Calculated properties

* interstitial O in non-crystalline Ga-Zn oxide of metal ratio Ga:Zn = 2:1, at a site where it rests at charge 0 as a peroxide ion, with O bonded to Ga at 1.92 Å, Zn at 1.96 Å, and O bonded to Ga at 1.87 Å: HISS (remark: a learned potential made the glass; not checked against measurements, and a related check on crystals missed; one site in one model) Ec − ε(-2/0) 2.29 eV, ε(-2/0) − Ev 1.41 eV
* interstitial O in amorphous In2O3, at a site where it rests at charge 0 as a peroxide ion, with O bonded to In at 2.13 Å, and O bonded to In at 2.11 Å, In at 2.17 Å: DD-PBE0 (remark: a learned potential made the glass; not checked against measurements, and a related check on crystals missed; one site in one model; includes a lasting rearrangement of the glass) Ec − ε(-2/0) 0.75 eV, ε(-2/0) − Ev 1.92 eV
* substitutional F on the O site in amorphous In-Zn-O (In:Zn = 2:1), at an O site originally bonded to In at 2.13 Å, In at 2.17 Å, In at 2.18 Å, In at 2.24 Å: DD-PBE0 (remark: a learned potential made the glass; not checked against measurements; one site in one model; includes a lasting rearrangement of the glass) Ec − ε(-1/+1) -1.24 eV
* O-site N dopant in a-InGaZnO4, mean over 6 sites with 1 In + 1 Ga + 1 Zn around the replaced O: HSE06 (remark: a learned potential made the glass; not checked against measurements, and a related check on crystals missed; the RPA puts such levels lower in energy) Ec − ε(-1/+1) 0.87 eV
* H interstitial in amorphous In-Ga-Zn-O (In:Ga:Zn = 1:3:2), 168-atom sample no. 4: r2SCAN (remark: a learned potential made the glass; not checked against measurements; the RPA puts such levels lower in energy) energy below the CB edge at which the formation energies of the most stable +1 site and the most stable -1 site cross (hydride only for charge -1) -0.82 eV, +1/-1 transition level depth below the conduction band edge, from the global-minimum site of each charge state -0.48 eV
* H interstitial in amorphous In-Ga-Zn-O (In:Ga:Zn = 2:1:3), mean over samples: HSE06 (relaxed in HSE06) (remark: a learned potential made the glass; not checked against measurements; the RPA puts such levels lower in energy; some of its traps are shallow in r2SCAN, and may ionise in a larger cell) +1/-1 transition level depth below the conduction band edge, from the global-minimum site of each charge state -0.67 eV
* single F-for-O substitution in an amorphous oxide with cation composition In:Ga:Zn = 2:1:2, at an O site originally bonded to Zn at 1.97 Å, In at 2.04 Å, In at 2.09 Å: r2SCAN (remark: a learned potential made the glass; not checked against measurements; one site in one model; in a larger cell the conduction band may take its electrons) Ec − ε(-1/+1) -1.62 eV
* single Cl-for-O substitution in an amorphous oxide with cation composition In:Ga:Zn = 3:2:1, at an O site originally bonded to Ga at 1.86 Å, Ga at 1.95 Å, In at 2.15 Å: DD-PBE0 (remark: a learned potential made the glass; not checked against measurements; one site in one model; includes a lasting rearrangement of the glass) Ec − ε(-1/+1) -0.84 eV
* single F-for-O substitution in an amorphous oxide with cation composition In:Ga:Zn = 5:1:6, at an O site originally bonded to Zn at 1.99 Å, In at 2.05 Å, Zn at 2.12 Å, In at 2.31 Å: HSE06 (remark: a learned potential made the glass; not checked against measurements; one site in one model; in a larger cell the conduction band may take its electrons; includes a lasting rearrangement of the glass) Ec − ε(-1/+1) -1.23 eV
* substitutional N on the O site in amorphous In-Zn-O (In:Zn = 1:3), at an O site originally bonded to Zn at 1.96 Å, Zn at 1.96 Å, Zn at 1.99 Å, In at 2.18 Å: HISS (remark: a learned potential made the glass; not checked against measurements, and a related check on crystals missed; one site in one model; may include the glass's own relaxation) Ec − ε(-1/+1) 1.06 eV, ε(-1/+1) − Ev 1.75 eV
* an interstitial O2 molecule in amorphous In-Ga-Zn oxide (In:Ga:Zn = 1:1:4), at a site beside a void where it rests at charge 0 as a triplet O2 molecule, with O bonded to Zn at 2.48 Å, and O bonded to no metal: r2SCAN (remark: a learned potential made the glass; not checked against measurements, and a related check on crystals missed; one site in one model) Ec − ε(-2/0) 0.25 eV, Ec − ε(-1/0) 0.34 eV, Ec − ε(-2/-1) 0.17 eV
* interstitial O in non-crystalline In-Ga oxide of metal ratio In:Ga = 1:1, at a site where it rests at charge 0 as a peroxide ion, with O bonded to In at 2.24 Å, In at 2.39 Å, In at 2.63 Å, and O bonded to In at 2.13 Å, In at 2.17 Å, Ga at 2.34 Å: r2SCAN (remark: a learned potential made the glass; not checked against measurements, and a related check on crystals missed; a single hole may be bound too weakly; one site in one model; a lower form of another sort isn't counted) Ec − ε(-1/0) 0.81 eV, Ec − ε(-2/-1) 1.23 eV, ε(-1/0) − Ev 0.67 eV, ε(-2/-1) − Ev 0.25 eV